DFT results

When a surface Ga atom (bonded to 3 O, and to Cl of the adsorbate; 1.9 Å below the adsorbate-free surface's top heavy atom) beside reacted BCl3 (split into BCl2 (on O and Zn) and Cl (on Ga)) on bare a-InGaZnO<sub>4</sub> (adsorption density 0.86 nm⁻²) is calculated with r²SCAN ΔSCF on r²SCAN+rVV10 geometries (remark: its lab check passed, but had no case like this; one small patch, and a learned potential made the glass; its calibration, in a metal, may not carry over; other products may be lower), the binding energy E<sub>b</sub> of the gallium 2p3/2 level with respect to the vacuum level of the surface without adsorbates (calibrated to one measured line) is 1123.33 eV.